Calculated properties

bare (110)-oriented rutile GeO2 surface, etch step *Ge + *OH + HBr(g) → *Ge-Br + H2O(g) (HBr turning OH into H2O; once the site has reacted with 1 HBr), simulation box with 1.07 nm² in-plane area by HSE06-D3(BJ)//r2SCAN+rVV10 (remark: sensitive to the slab's thickness) => calculated gap between the highest occupied and lowest unoccupied levels of the thin slab before reaction, including surface states 3.07 eV, pre-reaction highest occupied energy level of the slab with respect to vacuum -8.55 eV, lowest unoccupied level of the slab relative to the vacuum level before reaction -5.48 eV, calculated transition-state bandgap of the thin slab with surface states 3.18 eV, calculated band gap E_g of the thin slab after reaction (surface states included, any gas-phase product removed) 2.66 eV, highest occupied orbital energy ε_HOMO of the slab relative to E_vac (post-step, any volatile product removed) -8.60 eV